Simulation summary

One H2 molecule in glassy Al2SiO5 (lowest-energy interstitial site of one cell, centre 2.57 Å from the nearest pristine host atom, shortest contact with the host H···O 2.38 Å) was studied in PBE0-D3(BJ) on r2SCAN+rVV10 geometries (remark: not checked against measurements; a learned potential made the glass), where its solution energy (relative to the free gas, negative if bound) equals 0.00 eV.

The bound vacancy–helium pair in Ni (Fm-3m) (ferromagnetic, He next to 12 Ni, including the vacancy's formation, He taken from He gas) was studied in r2SCAN on rescaled RPBE geometries (remark: not checked against measurements; this functional tends to overestimate metals' moments), where its solution energy without ZPE correction equals 3.48 eV and its dissolution energy with RPBE zero-point correction equals 3.56 eV.

Within PBEsol on r2SCAN geometries, Fe on Si's site in TiSi2 (Fddd) (remark: not checked against measurements) is found to have a solution energy of Fe relative to bulk Fe and bulk Si of 1.72 eV.

an extra Al atom in amorphous SiOₓ with x = 1.5 (charge state +1, E_F at midgap, averaged over the lowest-energy site of each cell) was studied in r²SCAN (remark: not checked against measurements; the glass is a bond-switching model), where its formation energy in the Al-rich limit (bulk Al reference) equals 1.66 eV and its solution energy relative to a free Al atom equals -1.92 eV.

Substitutional Ag (Ag(Zr)) in Zr (P63/mmc) was studied in r²SCAN (remark: not checked against measurements), where its Ag defect formation energy (reference: elemental bulk Ag) equals 0.26 eV.

S in an interstitial position (S(i)) in Al3Sc intermetallic (Pm-3m) (most favorable site, S coordination: 5 Al, host Al off-lattice, S reference: S2(g)) was studied in r2SCAN+rVV10 on rescaled r2SCAN geometries (remark: not checked against measurements), where its solution energy without ZPE correction equals 1.32 eV and its ΔE_sol (with r2SCAN ZPE correction) equals 1.33 eV.

a single Mo interstitial in H-free a-SiOC containing 9% C (net charge 0, mean of per-cell minimum-energy sites) was studied in HSE06 on r2SCAN geometries (remark: not checked against measurements; the glass is a bond-switching model), where its solution energy relative to a free Mo atom equals -1.87 eV.

One H2 molecule in organosilicate glass (SiCOH) with CH3/Si = 1 (Si22C22O33H66 model) (lowest-energy solute site in one amorphous cell, centred 2.39 Å from the nearest atom of the solute-free host, minimum solute–host separation r(H–H) = 2.47 Å) was studied in r2SCAN+rVV10 (remark: not checked against measurements; the glass is a bond-switching model), where its solution energy (relative to the free gas, negative if bound) equals -0.11 eV and its zero-point vibrational energy (ZPVE) correction to the solution energy equals 0.06 eV.

Within optB86b-vdW on r2SCAN geometries, Zr replacing Ni (Zr(Ni)) in NiAl intermetallic (Pm-3m) (element-rich limits at μ_i = μ_i(pure element) or where a vacancy formation energy reaches zero, other compounds neglected) (remark: not checked against measurements) is found to have a solution energy of Zr under Ni-rich conditions, relative to bulk Zr of 2.81 eV and a solution energy of Zr under Al-rich conditions, relative to bulk Zr of 1.75 eV.

Within optB86b-vdW on r2SCAN geometries, W replacing Ti (W(Ti)) in Ti2N (titanium nitride) (P42/mnm) (remark: not checked against measurements) is found to have a solution energy of W relative to bulk W and bulk Ti of 1.46 eV.

Au replacing Si (Au(Si)) in Ti5Si3 (titanium silicide) (P63/mcm) was studied in optB86b-vdW on r2SCAN geometries (remark: not checked against measurements), where its solution energy of Au relative to bulk Au and bulk Si equals 1.54 eV.

an extra In atom in borosilicate glass with four B to 15 Si (charge +3, Fermi level at mid-gap, mean over cells' lowest sites) was studied in r²SCAN (remark: not checked against measurements; the glass is a bond-switching model), where its formation energy in the In-rich limit (bulk In reference) equals 7.43 eV and its solution energy relative to a free In atom equals 5.04 eV.

One H2O molecule in hydrogenated amorphous silicon carbonitride (SiCN:H) with 39% H (modelled as Si36N22C28H54) (at one cell's lowest site, centred 2.17 Å from the nearest atom of the undisturbed glass, closest contact H to N 1.88 Å) was studied in PBE0-D3(BJ) on r2SCAN+rVV10 geometries (remark: not checked against measurements; the glass is a bond-switching model; for the intact gas, which may also react with the glass), where its solution energy (relative to the free gas, negative if bound) equals -0.68 eV.

Interstitial F in TaSi2 (P6222) (most stable site, F taken from F2 gas) was studied in PBEsol on rescaled r2SCAN geometries (remark: not checked against measurements), where its solution energy without ZPE correction equals 1.05 eV and its ΔE_sol (with r2SCAN ZPE correction) equals 1.09 eV.

F trapped at a vacancy in Cu (Fm-3m) (F next to 12 Cu, including the vacancy's formation, F taken from HF with release of H2) was studied in RPBE on rescaled r2SCAN geometries (remark: not checked against measurements), where its solution energy without ZPE correction equals 2.20 eV.

Within r2SCAN on r2SCAN+rVV10 geometries, one CO molecule in amorphous SiO2 of ordinary density, built by bond switching (at one cell's lowest site, centred 3.03 Å from the nearest atom of the undisturbed glass, closest contact O to O 2.96 Å) (remark: not checked against measurements; the glass is a bond-switching model) is found to have a solution energy (relative to the free gas, negative if bound) of -0.06 eV.

Within PBEsol on r2SCAN geometries, Ni on Ta's site in TaC (Fm-3m) (remark: not checked against measurements) is found to have a solution energy of Ni relative to bulk Ni and bulk Ta of 3.81 eV.

Ru on Mo's site in MoN (Pnma) (rich limits set by the pure elements or spontaneous vacancies, ignoring other compounds) was studied in r²SCAN (remark: not checked against measurements; the perfect host can distort, which makes this less sure), where its solution energy of Ru under Mo-rich conditions, relative to bulk Ru equals 1.82 eV and its solution energy of Ru under N-rich conditions, relative to bulk Ru equals 0.80 eV.

an interstitial La in fluorinated silica glass (SiOF) containing 7% F (charge state +2, E_F at midgap, averaged over the lowest-energy site of each cell) was studied in DD-PBE0 on r2SCAN geometries (remark: not checked against measurements; the glass is a bond-switching model), where its solution energy relative to a free La atom equals -5.38 eV.

Interstitial H in TaN (P-62m) (most stable site, H next to 4 Ta and 6 N, H taken from H2 gas) was studied in r2SCAN+rVV10 on rescaled r2SCAN geometries (remark: not checked against measurements), where its solution energy without ZPE correction equals 0.84 eV and its ΔE_sol (with r2SCAN ZPE correction) equals 0.95 eV.

Si on Ti's site in TiC (Fm-3m) was studied in RPBE on r2SCAN geometries (remark: not checked against measurements), where its solution energy of Si relative to bulk Si and bulk Ti equals 4.19 eV.

Within r2SCAN on r2SCAN+rVV10 geometries, one Ar atom in BPSG oxide with atomic ratios B/Si = 3/14 and P/Si = 2/14 (simulation cell Si28B6P4O75) (lowest-energy interstitial site of one cell, centre 3.11 Å from the nearest pristine host atom, shortest contact with the host Ar···O 3.14 Å) (remark: not checked against measurements; the glass is a bond-switching model) is found to have a solution energy (relative to the free gas, negative if bound) of -0.02 eV.

an additional K atom in phosphosilicate glass (PSG) containing one P atom for every eight Si atoms (charge state +1, E_F at midgap, averaged over the lowest-energy site of each cell) was studied in DD-PBE0 on r2SCAN geometries (remark: not checked against measurements; the glass is a bond-switching model), where its solution energy relative to a free K atom equals -3.81 eV.

Within PBEsol on r2SCAN geometries, Co replacing N (Co(N)) in Ta2N (tantalum nitride) (P-31m) (most stable of the symmetry-inequivalent sites) (remark: not checked against measurements) is found to have a dissolution energy of Co with bulk Co and N2 as reference states of 5.78 eV.